Relaxed structures from a DFT study of the etch step (*N)2SiF2 + HF(g) + NH3(g) → (*N)SiF3 + *NH + NH3(g) (HF breaking the Si-N back bond, with NH3 as the proton's relay; once the site has reacted with 1 HF; the site also has a dative bond to *NH2) on β-Si3N4(0001) with 6.0 F and 6.0 NH per nm²

They can include metastable forms, forms that only their symmetry keeps from distorting, and reference structures, such as a clean host or a free molecule. Many lattices were held, and may come from another functional. Learned potentials proposed many of the starting structures, and made any amorphous part.

A slab (11 F, 32 H, 61 N and 45 Si atoms), relaxed in r2SCAN+rVV10 with the first 60 atoms held:
149
Lattice="13.1581 0 0 -6.5791 11.3953 0 0 0 27.5" pbc="T T F"
H 10.907 0.976 6
H 6.859 1.361 6
H 1.971 1.461 6
H 4.328 4.775 6
H 0.28 5.159 6
H 8.55 5.26 6
H -2.251 8.573 6
H 6.859 8.958 6
H 1.971 9.058 6
H 4.546 1.866 6.36
H -0.657 2.727 6.36
H 9.269 3.005 6.359
H -2.033 5.664 6.36
H 5.922 6.525 6.36
H 2.689 6.803 6.359
H 4.546 9.463 6.36
H -0.657 10.323 6.36
H -3.89 10.602 6.359
N 8.772 0 7.197
Si 10.487 0.212 7.197
Si 7.731 1.379 7.197
Si 1.52 2.207 7.197
N -0.203 2.392 7.197
N 4.609 2.426 7.197
N 8.752 2.779 7.197
N 2.193 3.798 7.197
Si 3.908 4.011 7.197
Si 1.152 5.177 7.197
Si 8.099 6.006 7.197
N -1.97 6.225 7.197
N 6.376 6.191 7.197
N 2.173 6.577 7.197
N -4.386 7.597 7.197
Si -2.672 7.809 7.197
Si 7.731 8.975 7.197
Si 1.52 9.804 7.197
N -0.203 9.989 7.197
N 4.609 10.023 7.197
N -4.406 10.375 7.197
N 4.386 0 8.649
N 10.985 1.02 8.649
N 1.97 1.372 8.649
N 6.783 1.406 8.649
Si 5.059 1.591 8.649
Si -1.152 2.42 8.649
Si 9.251 3.586 8.649
N -2.193 3.799 8.649
N 4.406 4.818 8.649
N 0.203 5.205 8.649
N 8.549 5.171 8.649
Si -1.52 5.389 8.649
Si 5.427 6.218 8.649
Si 2.672 7.384 8.649
N 4.386 7.597 8.649
N -2.173 8.617 8.649
N 1.97 8.969 8.649
N 6.782 9.003 8.649
Si 5.059 9.188 8.649
Si -1.152 10.017 8.649
Si -3.908 11.183 8.649
Si 10.491 0.189 10.081
Si 7.746 1.372 10.084
Si 1.512 2.187 10.143
N -0.221 2.395 10.09
N 4.629 2.424 10.099
N 8.761 2.786 10.102
N 2.195 3.779 10.108
Si 3.906 4.002 10.088
Si 1.165 5.162 10.089
Si 8.088 6.015 10.089
N -1.942 6.223 10.107
N 6.363 6.193 10.099
N 2.164 6.587 10.101
N -4.383 7.599 10.102
Si -2.667 7.807 10.094
Si 7.745 8.991 10.091
Si 1.504 9.799 10.093
N -0.22 9.984 10.104
N 4.627 10.01 10.103
N -4.401 10.401 10.113
N 2.202 11.384 10.099
N 10.964 1.017 11.532
N 6.809 1.335 11.52
Si -1.21 2.428 11.489
N 4.343 4.866 11.51
N 0.224 5.105 11.543
N 8.568 5.195 11.53
N -2.213 8.638 11.535
N 1.983 8.982 11.537
N 6.792 8.959 11.532
N 1.914 1.379 11.618
Si 5.101 1.613 11.566
Si 9.227 3.605 11.567
Si -1.488 5.4 11.57
Si 5.415 6.214 11.561
Si 2.658 7.387 11.57
Si 5.08 9.178 11.565
Si -1.173 10.025 11.569
Si -3.923 11.217 11.598
N 4.385 0.027 11.665
N 10.954 3.815 11.657
N 4.378 7.601 11.671
N -0.203 2.353 12.946
N 4.821 2.628 12.911
N 8.697 2.726 12.936
N 6.435 6.155 12.935
N -1.942 6.31 12.943
N 2.101 6.52 12.944
N -0.157 9.95 12.948
N 4.62 10.096 12.939
Si 10.433 0.206 12.96
Si 7.722 1.341 12.972
Si 3.925 4.054 12.966
Si 1.193 5.096 12.974
Si 8.119 6.007 12.979
Si -2.69 7.831 12.978
Si 7.728 8.922 12.974
Si 1.524 9.797 12.98
N -4.477 10.313 12.955
N 8.778 7.578 13.129
N 2.181 11.378 13.124
N 2.24 3.753 13.158
Si 1.712 2.107 13.269
H -0.515 1.532 13.469
H -0.48 3.095 13.595
H 4.82 2.1 13.776
H 9.07 3.06 13.819
H -1.883 5.807 13.821
H 5.964 6.364 13.808
H 2.562 6.788 13.807
H 4.595 9.553 13.795
H -0.619 10.206 13.814
H -3.987 10.563 13.808
F 2.963 1.214 13.87
F 10.941 1.039 14.236
F 4.342 4.944 14.225
F 0.174 5.012 14.209
F 8.618 5.172 14.241
F 6.756 8.888 14.245
F 2.045 8.98 14.245
F 6.784 1.306 14.257
F -2.241 8.67 14.255
F 1.068 1.926 14.796
H 12.1 0.043 16.178
H 6.65 10.257 16.198
H 0.517 0.435 16.287
N 6.402 11.156 16.594
H 6.22 11.052 18.204
F 6.066 10.972 19.158

A slab (11 F, 29 H, 60 N and 45 Si atoms), relaxed in r2SCAN+rVV10 with the first 60 atoms held:
145
Lattice="13.1581 0 0 -6.5791 11.3953 0 0 0 27.5" pbc="T T F"
H 10.907 0.976 6
H 6.859 1.361 6
H 1.971 1.461 6
H 4.328 4.775 6
H 0.28 5.159 6
H 8.55 5.26 6
H -2.251 8.573 6
H 6.859 8.958 6
H 1.971 9.058 6
H 4.546 1.866 6.36
H -0.657 2.727 6.36
H 9.269 3.005 6.359
H -2.033 5.664 6.36
H 5.922 6.525 6.36
H 2.689 6.803 6.359
H 4.546 9.463 6.36
H -0.657 10.323 6.36
H -3.89 10.602 6.359
N 8.772 0 7.197
Si 10.487 0.212 7.197
Si 7.731 1.379 7.197
Si 1.52 2.207 7.197
N -0.203 2.392 7.197
N 4.609 2.426 7.197
N 8.752 2.779 7.197
N 2.193 3.798 7.197
Si 3.908 4.011 7.197
Si 1.152 5.177 7.197
Si 8.099 6.006 7.197
N -1.97 6.225 7.197
N 6.376 6.191 7.197
N 2.173 6.577 7.197
N -4.386 7.597 7.197
Si -2.672 7.809 7.197
Si 7.731 8.975 7.197
Si 1.52 9.804 7.197
N -0.203 9.989 7.197
N 4.609 10.023 7.197
N -4.406 10.375 7.197
N 4.386 0 8.649
N 10.985 1.02 8.649
N 1.97 1.372 8.649
N 6.783 1.406 8.649
Si 5.059 1.591 8.649
Si -1.152 2.42 8.649
Si 9.251 3.586 8.649
N -2.193 3.799 8.649
N 4.406 4.818 8.649
N 0.203 5.205 8.649
N 8.549 5.171 8.649
Si -1.52 5.389 8.649
Si 5.427 6.218 8.649
Si 2.672 7.384 8.649
N 4.386 7.597 8.649
N -2.173 8.617 8.649
N 1.97 8.969 8.649
N 6.782 9.003 8.649
Si 5.059 9.188 8.649
Si -1.152 10.017 8.649
Si -3.908 11.183 8.649
N 8.771 0.003 10.098
Si 10.487 0.202 10.088
Si 7.738 1.388 10.091
Si 1.5 2.207 10.095
N -0.225 2.397 10.101
N 4.635 2.422 10.106
N 8.757 2.795 10.105
Si 3.911 3.998 10.1
Si 1.162 5.179 10.102
Si 8.09 6.006 10.091
N -1.936 6.218 10.11
N 6.36 6.18 10.101
N 2.174 6.592 10.099
N -4.382 7.589 10.104
Si -2.664 7.798 10.093
Si 7.746 8.977 10.088
Si 1.511 9.813 10.087
N -0.215 9.982 10.102
N 4.624 10.015 10.101
N -4.386 10.371 10.097
N 2.196 3.794 10.151
N 10.948 1.025 11.531
N 2.016 1.338 11.452
N 6.794 1.374 11.537
N 8.578 5.196 11.533
N -2.203 8.625 11.535
N 2.003 9.003 11.526
N 6.801 8.975 11.534
Si 5.075 1.585 11.57
Si -1.169 2.412 11.565
Si 9.249 3.604 11.57
N 4.356 4.839 11.55
N 0.238 5.147 11.565
Si -1.487 5.387 11.578
Si 5.421 6.218 11.565
Si 2.67 7.412 11.553
Si 5.085 9.192 11.565
Si -1.149 9.996 11.573
Si -3.895 11.174 11.565
N -2.188 3.807 11.668
N 4.39 7.605 11.661
N -2.175 11.385 11.686
H 2.122 1.934 12.264
N 4.607 2.505 12.944
N 8.696 2.741 12.943
N 6.457 6.188 12.923
N -1.97 6.299 12.942
N 2.12 6.562 12.926
N -0.13 9.928 12.949
N 4.62 10.101 12.939
Si 10.459 0.226 12.975
Si 7.732 1.35 12.976
N -0.209 2.377 12.987
Si 3.962 4.068 13.029
Si 1.157 5.175 13.023
Si 8.138 6.025 12.972
Si -2.686 7.83 12.98
Si 7.735 8.949 12.98
Si 1.555 9.809 12.977
N -4.463 10.341 12.953
N -4.375 7.602 13.136
N 2.19 11.393 13.126
H 0.225 1.473 13.151
N 2.276 3.923 13.489
H 4.751 2.011 13.819
H -0.77 2.596 13.804
H 9.122 3.036 13.815
H -1.931 5.784 13.814
H 5.999 6.432 13.792
H 2.621 6.807 13.773
H 4.651 9.579 13.808
H -0.597 10.17 13.815
H -3.979 10.593 13.808
F 6.766 1.329 14.248
F 4.571 4.898 14.248
F 8.622 5.197 14.247
F 6.766 8.921 14.249
F 2.073 8.994 14.247
F 10.912 1.03 14.278
F 0.145 5.238 14.251
F -2.224 8.673 14.255
F 2.072 1.361 14.461
Si 2.031 2.905 14.823
F 0.726 3.123 15.665
F 3.248 3.052 15.82

A slab (11 F, 29 H, 60 N and 45 Si atoms), relaxed in r2SCAN+rVV10 with the first 60 atoms held:
145
Lattice="13.1581 0 0 -6.5791 11.3953 0 0 0 27.5" pbc="T T F"
H 10.907 0.976 6
H 6.859 1.361 6
H 1.971 1.461 6
H 4.328 4.775 6
H 0.28 5.159 6
H 8.55 5.26 6
H -2.251 8.573 6
H 6.859 8.958 6
H 1.971 9.058 6
H 4.546 1.866 6.36
H -0.657 2.727 6.36
H 9.269 3.005 6.359
H -2.033 5.664 6.36
H 5.922 6.525 6.36
H 2.689 6.803 6.359
H 4.546 9.463 6.36
H -0.657 10.323 6.36
H -3.89 10.602 6.359
N 8.772 0 7.197
Si 10.487 0.212 7.197
Si 7.731 1.379 7.197
Si 1.52 2.207 7.197
N -0.203 2.392 7.197
N 4.609 2.426 7.197
N 8.752 2.779 7.197
N 2.193 3.798 7.197
Si 3.908 4.011 7.197
Si 1.152 5.177 7.197
Si 8.099 6.006 7.197
N -1.97 6.225 7.197
N 6.376 6.191 7.197
N 2.173 6.577 7.197
N -4.386 7.597 7.197
Si -2.672 7.809 7.197
Si 7.731 8.975 7.197
Si 1.52 9.804 7.197
N -0.203 9.989 7.197
N 4.609 10.023 7.197
N -4.406 10.375 7.197
N 4.386 0 8.649
N 10.985 1.02 8.649
N 1.97 1.372 8.649
N 6.783 1.406 8.649
Si 5.059 1.591 8.649
Si -1.152 2.42 8.649
Si 9.251 3.586 8.649
N -2.193 3.799 8.649
N 4.406 4.818 8.649
N 0.203 5.205 8.649
N 8.549 5.171 8.649
Si -1.52 5.389 8.649
Si 5.427 6.218 8.649
Si 2.672 7.384 8.649
N 4.386 7.597 8.649
N -2.173 8.617 8.649
N 1.97 8.969 8.649
N 6.782 9.003 8.649
Si 5.059 9.188 8.649
Si -1.152 10.017 8.649
Si -3.908 11.183 8.649
N 8.772 0.005 10.093
Si 10.488 0.201 10.087
Si 7.741 1.389 10.089
Si 1.498 2.206 10.099
N -0.225 2.395 10.097
N 4.636 2.42 10.101
N 8.755 2.799 10.105
Si 3.914 3.996 10.104
Si 1.163 5.18 10.1
Si 8.088 6.007 10.092
N -1.938 6.217 10.109
N 6.357 6.18 10.105
N 2.176 6.593 10.1
N 8.774 7.591 10.104
Si -2.666 7.796 10.092
Si 7.744 8.98 10.091
Si 1.513 9.815 10.085
N -0.214 9.978 10.1
N 4.624 10.013 10.102
N -4.388 10.374 10.099
N 2.198 3.794 10.159
N 10.946 1.026 11.527
N 2.017 1.34 11.462
N 6.796 1.371 11.531
N 8.574 5.201 11.536
N -2.201 8.619 11.536
N 2.007 9.011 11.524
N 6.803 8.989 11.541
Si 5.079 1.571 11.555
Si -1.171 2.412 11.562
Si 9.245 3.607 11.57
N 4.362 4.828 11.564
N 0.238 5.152 11.56
Si -1.489 5.385 11.576
Si 5.417 6.216 11.572
Si 2.664 7.417 11.555
Si 5.083 9.194 11.57
Si -1.144 9.988 11.571
Si -3.893 11.176 11.565
N -2.193 3.808 11.664
N 4.387 7.604 11.666
N -2.173 11.373 11.679
H 2.143 1.948 12.267
N 4.581 2.467 12.918
N 8.687 2.748 12.943
N 6.451 6.192 12.931
N -1.963 6.295 12.948
N 2.089 6.582 12.928
N -0.126 9.927 12.947
N 4.616 10.104 12.941
Si 10.462 0.235 12.976
Si 7.727 1.354 12.977
N -0.199 2.417 12.955
Si 3.969 4.032 13.033
Si 1.159 5.172 13.012
Si 8.134 6.032 12.975
Si -2.682 7.824 12.98
Si 7.737 8.961 12.987
Si 1.561 9.816 12.977
N -4.458 10.363 12.975
N 8.771 0.005 13.126
H 0.319 1.569 13.15
N -4.374 7.611 13.136
N 2.293 3.954 13.538
H 4.586 1.935 13.78
H -0.697 2.679 13.796
H 9.117 3.038 13.815
H -1.951 5.768 13.814
H 5.995 6.442 13.801
H 2.591 6.82 13.778
H 4.648 9.585 13.812
H -0.59 10.178 13.812
H -3.867 10.504 13.788
F 6.758 1.33 14.243
F 8.625 5.208 14.249
F 2.081 9.001 14.246
F 10.919 1.046 14.27
F 4.619 4.793 14.284
F 0.153 5.173 14.261
F -2.226 8.679 14.251
F 6.767 8.924 14.254
Si 2.111 3.458 15.157
F 3.259 2.42 15.492
F 0.772 2.717 15.518
F 2.254 4.645 16.178

A slab (11 F, 29 H, 60 N and 45 Si atoms), relaxed in r2SCAN+rVV10 with the first 60 atoms held:
145
Lattice="13.1581 0 0 -6.5791 11.3953 0 0 0 27.5" pbc="T T F"
H 10.907 0.976 6
H 6.859 1.361 6
H 1.971 1.461 6
H 4.328 4.775 6
H 0.28 5.159 6
H 8.55 5.26 6
H -2.251 8.573 6
H 6.859 8.958 6
H 1.971 9.058 6
H 4.546 1.866 6.36
H -0.657 2.727 6.36
H 9.269 3.005 6.359
H -2.033 5.664 6.36
H 5.922 6.525 6.36
H 2.689 6.803 6.359
H 4.546 9.463 6.36
H -0.657 10.323 6.36
H -3.89 10.602 6.359
N 8.772 0 7.197
Si 10.487 0.212 7.197
Si 7.731 1.379 7.197
Si 1.52 2.207 7.197
N -0.203 2.392 7.197
N 4.609 2.426 7.197
N 8.752 2.779 7.197
N 2.193 3.798 7.197
Si 3.908 4.011 7.197
Si 1.152 5.177 7.197
Si 8.099 6.006 7.197
N -1.97 6.225 7.197
N 6.376 6.191 7.197
N 2.173 6.577 7.197
N -4.386 7.597 7.197
Si -2.672 7.809 7.197
Si 7.731 8.975 7.197
Si 1.52 9.804 7.197
N -0.203 9.989 7.197
N 4.609 10.023 7.197
N -4.406 10.375 7.197
N 4.386 0 8.649
N 10.985 1.02 8.649
N 1.97 1.372 8.649
N 6.783 1.406 8.649
Si 5.059 1.591 8.649
Si -1.152 2.42 8.649
Si 9.251 3.586 8.649
N -2.193 3.799 8.649
N 4.406 4.818 8.649
N 0.203 5.205 8.649
N 8.549 5.171 8.649
Si -1.52 5.389 8.649
Si 5.427 6.218 8.649
Si 2.672 7.384 8.649
N 4.386 7.597 8.649
N -2.173 8.617 8.649
N 1.97 8.969 8.649
N 6.782 9.003 8.649
Si 5.059 9.188 8.649
Si -1.152 10.017 8.649
Si -3.908 11.183 8.649
N 8.757 0.011 10.102
Si 10.471 0.2 10.079
Si 7.725 1.402 10.099
Si 1.522 2.219 10.081
N -0.215 2.378 10.114
N 4.62 2.426 10.092
N 8.768 2.794 10.111
Si 3.903 4.009 10.107
Si 1.153 5.211 10.133
Si 8.088 5.991 10.098
N -1.965 6.199 10.111
N 6.359 6.153 10.109
N 2.189 6.6 10.09
N 8.769 7.578 10.102
Si -2.673 7.788 10.091
Si 7.746 8.965 10.085
Si 1.504 9.814 10.085
N -0.221 9.978 10.105
N 4.627 10.029 10.095
N -4.384 10.356 10.087
N 2.179 3.808 10.153
N 2.054 1.329 11.415
N 10.926 1.014 11.537
N 6.766 1.412 11.543
Si -1.171 2.368 11.55
N 8.596 5.185 11.541
Si 2.725 7.433 11.518
N -2.221 8.616 11.538
N 2.012 9.011 11.518
N 6.811 8.99 11.532
Si -3.883 11.151 11.546
Si 5.04 1.606 11.572
Si 9.264 3.592 11.584
N 4.326 4.827 11.567
N 0.227 5.277 11.599
Si -1.492 5.391 11.591
Si 5.409 6.187 11.575
N 4.435 7.62 11.603
Si 5.102 9.198 11.55
Si -1.161 9.985 11.573
N -2.15 3.771 11.698
N -2.173 11.382 11.684
H 2.427 1.925 12.149
H 0.412 1.045 12.651
N 4.416 2.498 12.905
N 6.442 6.144 12.937
N 2.297 6.575 12.88
N -0.153 9.896 12.948
N 4.607 10.101 12.93
N -4.489 10.364 12.948
Si 10.388 0.194 12.956
Si 7.695 1.365 12.986
N -0.106 1.873 12.974
N 8.707 2.724 12.952
Si 3.753 4.072 13.033
Si 8.128 6.013 12.982
N -2.016 6.27 12.957
Si -2.701 7.814 12.989
Si 7.73 8.954 12.986
Si 1.526 9.785 12.974
Si 1.077 5.421 13.133
N 8.764 7.6 13.133
N 2.136 11.384 13.125
N 2.052 4.002 13.425
H -0.792 1.542 13.669
H 4.267 1.911 13.721
H 2.648 6.965 13.747
H 9.121 3.027 13.827
H -1.899 5.782 13.839
H 5.963 6.261 13.822
H 4.633 9.568 13.792
H -0.624 10.096 13.824
H -4.078 10.698 13.813
F -0.285 4.016 13.916
Si 1 2.836 14.111
F 6.72 1.364 14.242
F 2.061 1.574 14.228
F 6.757 8.947 14.248
F 10.857 1.024 14.257
F 4.402 4.849 14.27
F 8.607 5.19 14.259
F -2.239 8.661 14.258
F 2.058 8.995 14.25
F 0.389 6.166 14.38
F 0.579 2.709 15.644

A slab (11 F, 29 H, 60 N and 45 Si atoms), relaxed in r2SCAN+rVV10 with the first 60 atoms held:
145
Lattice="13.1581 0 0 -6.5791 11.3953 0 0 0 27.5" pbc="T T F"
H 10.907 0.976 6
H 6.859 1.361 6
H 1.971 1.461 6
H 4.328 4.775 6
H 0.28 5.159 6
H 8.55 5.26 6
H -2.251 8.573 6
H 6.859 8.958 6
H 1.971 9.058 6
H 4.546 1.866 6.36
H -0.657 2.727 6.36
H 9.269 3.005 6.359
H -2.033 5.664 6.36
H 5.922 6.525 6.36
H 2.689 6.803 6.359
H 4.546 9.463 6.36
H -0.657 10.323 6.36
H -3.89 10.602 6.359
N 8.772 0 7.197
Si 10.487 0.212 7.197
Si 7.731 1.379 7.197
Si 1.52 2.207 7.197
N -0.203 2.392 7.197
N 4.609 2.426 7.197
N 8.752 2.779 7.197
N 2.193 3.798 7.197
Si 3.908 4.011 7.197
Si 1.152 5.177 7.197
Si 8.099 6.006 7.197
N -1.97 6.225 7.197
N 6.376 6.191 7.197
N 2.173 6.577 7.197
N -4.386 7.597 7.197
Si -2.672 7.809 7.197
Si 7.731 8.975 7.197
Si 1.52 9.804 7.197
N -0.203 9.989 7.197
N 4.609 10.023 7.197
N -4.406 10.375 7.197
N 4.386 0 8.649
N 10.985 1.02 8.649
N 1.97 1.372 8.649
N 6.783 1.406 8.649
Si 5.059 1.591 8.649
Si -1.152 2.42 8.649
Si 9.251 3.586 8.649
N -2.193 3.799 8.649
N 4.406 4.818 8.649
N 0.203 5.205 8.649
N 8.549 5.171 8.649
Si -1.52 5.389 8.649
Si 5.427 6.218 8.649
Si 2.672 7.384 8.649
N 4.386 7.597 8.649
N -2.173 8.617 8.649
N 1.97 8.969 8.649
N 6.782 9.003 8.649
Si 5.059 9.188 8.649
Si -1.152 10.017 8.649
Si -3.908 11.183 8.649
N 8.772 0.005 10.093
Si 10.488 0.201 10.087
Si 7.741 1.389 10.089
Si 1.498 2.206 10.099
N -0.225 2.395 10.097
N 4.635 2.42 10.1
N 8.755 2.798 10.105
Si 3.914 3.996 10.104
Si 1.163 5.18 10.1
Si 8.088 6.007 10.091
N -1.937 6.218 10.109
N 6.357 6.181 10.105
N 2.176 6.593 10.1
N -4.384 7.591 10.105
Si -2.666 7.797 10.092
Si 7.744 8.98 10.09
Si 1.513 9.815 10.085
N -0.214 9.978 10.1
N 4.624 10.013 10.102
N -4.388 10.374 10.099
N 2.198 3.794 10.159
N 10.947 1.025 11.527
N 2.016 1.34 11.462
N 6.796 1.371 11.531
N 8.574 5.201 11.535
N -2.201 8.619 11.536
N 2.006 9.011 11.524
N 6.803 8.99 11.541
Si 5.079 1.571 11.555
Si -1.171 2.412 11.562
Si 9.245 3.608 11.57
N 4.362 4.828 11.563
N 0.238 5.152 11.56
Si -1.488 5.384 11.576
Si 5.417 6.216 11.571
Si 2.663 7.417 11.555
Si 5.083 9.194 11.569
Si -1.144 9.988 11.571
Si -3.894 11.176 11.565
N -2.193 3.808 11.664
N 4.387 7.604 11.666
N -2.173 11.373 11.679
H 2.139 1.947 12.268
N 4.58 2.467 12.917
N 8.688 2.748 12.943
N 6.452 6.193 12.93
N -1.963 6.295 12.948
N 2.089 6.582 12.927
N -0.126 9.929 12.947
N 4.616 10.103 12.941
Si 10.463 0.234 12.977
Si 7.727 1.354 12.976
N -0.199 2.418 12.955
Si 3.97 4.033 13.032
Si 1.16 5.171 13.012
Si 8.134 6.032 12.974
Si -2.682 7.824 12.98
Si 7.737 8.962 12.987
Si 1.56 9.816 12.977
N -4.459 10.364 12.975
N 8.771 0.005 13.126
N -4.374 7.611 13.136
H 0.313 1.567 13.155
N 2.295 3.955 13.539
H 4.588 1.936 13.781
H -0.696 2.687 13.794
H 9.119 3.037 13.814
H -1.951 5.768 13.814
H 5.996 6.444 13.8
H 2.589 6.822 13.778
H 4.642 9.583 13.811
H -0.59 10.182 13.812
H -3.867 10.504 13.788
F 6.758 1.33 14.242
F 8.626 5.208 14.248
F -2.226 8.682 14.249
F 2.081 9.001 14.245
F 10.92 1.045 14.27
F 4.622 4.793 14.284
F 0.153 5.173 14.26
F 6.768 8.926 14.255
Si 2.114 3.458 15.158
F 3.264 2.421 15.494
F 0.775 2.716 15.516
F 2.255 4.643 16.182
